DFT results

Ba3Lu2O6 (space group I4/mmm, No. 139) | r2SCAN meta-GGA | compression modulus: 97 GPa
Ga2BiSb (space group I-42d) | r²SCAN+rVV10 | compression modulus: 50 GPa